crystal & case & method & remark & Lu 4d binding energy minus that of lutetium substituting for hafnium in charge state -1 [eV] \\
\hline
m-hafnium(IV) oxide & C_O-Lu_Hf associate, charge +3, on the O site with 3 Hf at 2.04 to 2.14 Å, atom: Lu with 6 O at 2.11 to 2.29 Å, part of the defect & HSE06 ΔSCF on r2SCAN geometries & such values missed their lab check, which had only other elements & 1.13 \\